DFT results

LDA run on bilayer of MoSiGeN4 (N-Ge-N-Mo-N-Si-N from the bottom) on WSi2N4 in AbBcBbA AcCbCcA stacking, bottom-up stacking notation, uppercase anions, strained into a commensurate 1×1 cell (remark: not checked against measurements) finished: energy relative to AbBcBbA BaAcAaB stacking = 63.12 meV per unit cell, interlayer gap Δz between the interfacial atomic planes = 3.553 angstrom, electrostatic potential step Δφ across the slab (vacuum above minus below) = 550.1 mV